Calculated properties

crystal  space group  theory  result
AlZnZr  P6_3/mmc  r2SCAN  avg. Bader charge (Zr) 1.22 e; avg. Bader charge (Zn) -1.55 e; avg. Bader charge (Al) 0.33 e
C9H7N3  P-1  r²SCAN+rVV10  avg. Bader charge (C) 0.36 e; avg. Bader charge (H) 0.10 e; avg. Bader charge (N) -1.30 e
Al4Gd3O12Sm  Pm  r2SCAN  avg. Bader charge (Sm) 2.19 e; avg. Bader charge (Gd) 2.16 e; avg. Bader charge (Al) 2.59 e; avg. Bader charge (O) -1.59 e
Hf3O8Sn  P2  r2SCAN  avg. Bader charge (Hf) 2.75 e; avg. Bader charge (Sn) 2.61 e; avg. Bader charge (O) -1.36 e
CFe2Ga2Sc2  C2/m  r2SCAN  avg. Bader charge (Sc) 1.62 e; avg. Bader charge (Fe) 0.06 e; avg. Bader charge (Ga) -0.79 e; avg. Bader charge (C) -1.77 e
B2Ru3Tm  P6/mmm  r2SCAN  avg. Bader charge (Tm) 1.62 e; avg. Bader charge (Ru) -0.35 e; avg. Bader charge (B) -0.29 e
NiRu3P2  Pmc21  r2SCAN  avg. Bader charge (Ni) 0.28 e; avg. Bader charge (Ru) 0.04 e; avg. Bader charge (P) -0.20 e
Cl6KLi2V  R-3  r²SCAN+U+rVV10  avg. Bader charge (K) 0.88 e; avg. Bader charge (Li) 0.91 e; avg. Bader charge (V) 1.80 e; avg. Bader charge (Cl) -0.75 e
Dy5B2C5  P4/ncc  r2SCAN  avg. Bader charge (Dy) 1.73 e; avg. Bader charge (B) 1.52 e; avg. Bader charge (C) -2.33 e
Hf5Bi  Cmmm  r2SCAN  avg. Bader charge (Hf) 0.28 e; avg. Bader charge (Bi) -1.40 e
Ba2MgO6Te  Fm-3m  r2SCAN  avg. Bader charge (Ba) 1.59 e; avg. Bader charge (Mg) 1.78 e; avg. Bader charge (Te) 3.40 e; avg. Bader charge (O) -1.39 e
ZrTi4In  Cmmm  r2SCAN  avg. Bader charge (Zr) 0.46 e; avg. Bader charge (Ti) 0.26 e; avg. Bader charge (In) -1.51 e
AgHf4S8  F-43m  r2SCAN  avg. Bader charge (Ag) 0.50 e; avg. Bader charge (Hf) 2.20 e; avg. Bader charge (S) -1.16 e
AuCaSn2  Cmcm  r2SCAN  avg. Bader charge (Ca) 1.38 e; avg. Bader charge (Au) -1.14 e; avg. Bader charge (Sn) -0.12 e
AgSe5Sn4  I4/m  r²SCAN+rVV10  avg. Bader charge (Ag) 0.39 e; avg. Bader charge (Sn) 0.96 e; avg. Bader charge (Se) -0.85 e
Ag3Au6Zn  P2_1/m  r2SCAN  avg. Bader charge (Ag) 0.22 e; avg. Bader charge (Au) -0.22 e; avg. Bader charge (Zn) 0.68 e
NdPdSb2  P4/nmm  r2SCAN  avg. Bader charge (Nd) 1.56 e; avg. Bader charge (Pd) -0.60 e; avg. Bader charge (Sb) -0.48 e
CaMg2Sn3  Cmmm  r2SCAN  avg. Bader charge (Ca) 1.28 e; avg. Bader charge (Mg) 1.41 e; avg. Bader charge (Sn) -1.37 e
As2Sb  C2/m  r²SCAN+rVV10  avg. Bader charge (Sb) 0.16 e; avg. Bader charge (As) -0.08 e
C12H10Cl2N2O2  P-1  r²SCAN+rVV10  avg. Bader charge (C) 0.31 e; avg. Bader charge (H) 0.08 e; avg. Bader charge (O) -1.20 e; avg. Bader charge (N) -0.82 e; avg. Bader charge (Cl) -0.23 e
AgAsO2  C2  r2SCAN  avg. Bader charge (Ag) 0.56 e; avg. Bader charge (As) 1.84 e; avg. Bader charge (O) -1.20 e
AgPd5Sc3  P6_3/mcm  r2SCAN  avg. Bader charge (Sc) 1.66 e; avg. Bader charge (Pd) -0.93 e; avg. Bader charge (Ag) -0.31 e
LaNiGa  Pnma  r2SCAN  avg. Bader charge (La) 1.23 e; avg. Bader charge (Ni) -0.77 e; avg. Bader charge (Ga) -0.45 e
Al4CaW2  I4/mmm  r2SCAN  avg. Bader charge (Ca) 1.28 e; avg. Bader charge (W) -1.53 e; avg. Bader charge (Al) 0.45 e